NbWCN (space group Pmma), -1.5% biaxial strain in the (001) plane; PET-OMAD-S (machine-learned potential); E(ε) − E(0) 8.937 meV/atom; mean in-plane stress (negative in compression) -9.348 GPa
BiSb3S6, nanosheet, biaxially strained in plane by -0.8%; PBE+D3(BJ); E(ε) − E(0) 1.039 meV/atom; average in-plane stress (tensile positive) -0.793 N/m